shorted FeCAP made of (111)-oriented Pca21 Hf<sub>0.5</sub>Zr<sub>0.5</sub>O<sub>2</sub> and Ru(0001) electrodes, 6 cation planes thick, ordered alloy, hcp Ru strained to fit the film, abrupt single-domain model, polarization counted from cubic fluorite, with Nb in place of the metal of the electrode's first plane at its top interface, polarized toward the top interface, at the interface that the polarization points away from / r²SCAN+rVV10 (remark: not checked against measurements; the film became distorted at an interface) / distance from the film's outermost cations to the electrode's first plane 2.86 Å / buckling of the electrode's first plane 0.15 Å / Bader charge of the nearer half of the electrode 1.17 e/nm² / mean Bader charge of the film's outermost O -1.24 e / greatest height of the film's O beyond its outermost cations 0.94 Å
a shorted capacitor of polar (Pca21) Hf0.5Zr0.5O2 (001) between Ti-ended TiN(111) electrodes, 8 cation planes thick, ordered alloy, rock-salt TiN strained to fit the film, single domain, polarization counted from cubic fluorite, with Si in place of all the outermost cations at its top interface, polarized away from the top interface, at the interface that the polarization points toward / r²SCAN+rVV10 (remark: not checked against measurements; an interface reacted; the film became distorted at an interface; the film reconstructed here) / distance from the film's outermost cations to the electrode's first plane 2.64 Å / buckling of the electrode's first plane 0.18 Å / Bader charge of the nearer half of the electrode 5.94 e/nm² / mean Bader charge of the film's outermost O -1.41 e / greatest height of the film's O beyond its outermost cations 1.55 Å
capacitor at V = 0 (film: wurtzite Zn<sub>0.67</sub>Mg<sub>0.33</sub>O (0001), both electrodes: RhAl (001) with Al termination), 8 cation planes thick, ordered alloy with zigzag chains of the rarer cation, CsCl-type RhAl strained to fit the film, single domain, at the interface that the polarization points toward / r²SCAN+rVV10 (remark: not checked against measurements; the electrode is strained by up to 5.8%; an interface reacted; the film reconstructed here) / distance from the film's outermost cations to the electrode's first plane 2.63 Å / buckling of the electrode's first plane 0.30 Å / Bader charge of the nearer half of the electrode 4.19 e/nm² / mean Bader charge of the film's outermost O -1.51 e / greatest height of the film's O beyond its outermost cations 1.43 Å